## *CH3CH2OH → *CH3CH2O + *H on CO*-precovered Ir(111), 7.8 CO* nm⁻², 1.03 nm² cell
rev-vdW-DF2 results
remark: the layer rearranges into a higher form than its reference, and a lower one may exist
length of the breaking O-H bond in the transition state: 1.46 angstrom
imaginary frequency of the transition state (magnitude, rigid slab): 890 cm⁻¹
total net Bader charge of the adsorbed species in the TS geometry: -0.14 e
ZPVE correction to the forward barrier height: -0.21 eV